Computed values

When the reaction Ru(chd)(CO)3* → Ru(CO)3* + chd* on Ru(0001) precovered with 7.5 CO per nm² (1.59 nm² cell, chd: 1,3-cyclohexadiene) is calculated with r²SCAN+rVV10//rev-vdW-DF2 (remark: the same calculation in rev-vdW-DF2 missed its lab check on clean surfaces' barriers; the barrier may be too high, as the path starts above the reactants' lowest state; the path may rise further; only an estimate, as no saddle converged), the activation barrier from the adsorbed reactant is 2.64 eV and the energy of the transition state relative to the gas-phase reactant is -1.37 eV.
We ran r²SCAN+rVV10//rev-vdW-DF2 on the surface reaction HCOOH* → CHOH* + O* on the (111) face of rhodium at an initial methylcyclopentadienyl (MeCp) coverage of 1.9 nm⁻² (slab area 1.57 × 10⁻¹⁴ cm² per cell) (remark: the same calculation in rev-vdW-DF2 missed its lab check on clean surfaces' barriers; the slab's lower magnetic state isn't used) and found that its activation barrier from the adsorbed reactant is 0.93 eV, its reverse activation barrier from the separately adsorbed products is 0.88 eV and its energy of the transition state relative to the gas-phase reactant is 0.14 eV.
When (CH3)3CNH2* → (CH3)3CNH* + H* on Mo(110) precovered with 5.3 Br/nm² (slab area 1.12 × 10⁻¹⁴ cm² per cell) is calculated with RPBE//rev-vdW-DF2 (remark: the layer rearranges into a higher form than its reference, and a lower one may exist; the reactant is unbound in this method, so this means little), the activation barrier from the adsorbed reactant is 1.28 eV.
When the reaction Ru(dmbd)(CO)3* → Ru(CH3C(CH2)C(CH2)CH2)(CO)3* + H* on Al-terminated RuAl(100) precovered with 6.2 CH3 per nm² (1.61 nm² cell, dmbd: 2,3-dimethylbutadiene) is calculated with RPBE//rev-vdW-DF2 (remark: the barrier may be too high, as the path starts above the reactants' lowest state; the reactant is unbound in this method, so this means little), the activation barrier from the adsorbed reactant is 4.31 eV.
When dissociation of adsorbed Ti(CH3)Cl3 into adsorbed TiCl3 and CH3 on the Si-terminated (111) surface of C54 TiSi2 carrying 10.3 Cl atoms per nm² (slab area 1.36 × 10⁻¹⁴ cm² per cell) is calculated with optB88-vdW//rev-vdW-DF2 (remark: the same calculation in rev-vdW-DF2 missed its lab check on clean surfaces' barriers; the surface itself rearranges; the layer rearranges into a lower form than its reference; it may split as it lands; the layer has a lower arrangement that the search missed; counts from the reactant's rearranged layer; may include a further rebuilding of the surface), the activation barrier from the adsorbed reactant is 1.11 eV.
We ran r²SCAN+rVV10//rev-vdW-DF2 on the reaction Mo(C6H6)2* → Mo(C6H6)* + C6H6* on Si-terminated hexagonal MoSi2(10-11) (remark: the same calculation in rev-vdW-DF2 missed its lab check; DFT didn't follow the whole path) and found that its activation barrier from the adsorbed reactant is 1.08 eV and its energy of the transition state relative to the gas-phase reactant is -0.29 eV.
When the reaction Ir(EtCp)(chd)* → Ir(EtCp)* + chd* on Ir(111) precovered with 3.7 NH per nm² (1.61 nm² cell, chd: 1,3-cyclohexadiene) is calculated with optB88-vdW//rev-vdW-DF2 (remark: the same calculation in rev-vdW-DF2 missed its lab check on clean surfaces' barriers; the layer has a lower arrangement that the search missed; the search may have missed a lower arrangement of the layer; DFT didn't follow the whole path), the activation barrier from the adsorbed reactant is 1.50 eV and the energy of the transition state relative to the gas-phase reactant is 0.35 eV.
We ran optB88-vdW//rev-vdW-DF2 on the elementary step CH3C(CH2)N* → CH3CN* + CH2* over the Si termination of CoSi2(111) covered by an additional 16.1 Si atoms per nm² (slab area 1.12 × 10⁻¹⁴ cm² per cell) (remark: the same calculation in rev-vdW-DF2 missed its lab check on clean surfaces' barriers) and found that its activation barrier from the adsorbed reactant is 1.87 eV, its reverse activation barrier from the separately adsorbed products is 0.50 eV and its energy of the transition state less that on the clean surface, both relative to the gas is 0.51 eV.
We ran RPBE//rev-vdW-DF2 on cyclo[CH(CH2CH3)CH2CH2CH2CH2]* → cyclo[C(CH2CH3)CH2CH2CH2CH2]* + H* on the Al-terminated (100) surface of NiAl (remark: further bonds break past the saddle; the reactant is unbound in this method, so this means little) and found that its activation barrier from the adsorbed reactant is 1.28 eV.
When the cleavage of HCHO* into HCO* and H* on the Al/Cu-terminated (101) surface of θ-phase CuAl2 is calculated with rev-vdW-DF2 (remark: this method missed its lab check), the activation barrier from the adsorbed reactant is 1.06 eV and the energy of the transition state relative to the gas-phase reactant is -0.54 eV.
We ran rev-vdW-DF2 on the reaction Si2H6* → 2 SiH3* on Ni/Si-terminated NiSi(111) precovered with 1.9 acac per nm² (1.54 nm² cell, acac: acetylacetonate) (remark: this method missed its lab check on clean surfaces' barriers; the path may rise further; only an estimate, as no saddle converged) and found that its activation barrier from the adsorbed reactant is 0.48 eV, its reverse activation barrier from the separately adsorbed products is 1.64 eV and its energy of the transition state relative to the gas-phase reactant is 0.02 eV.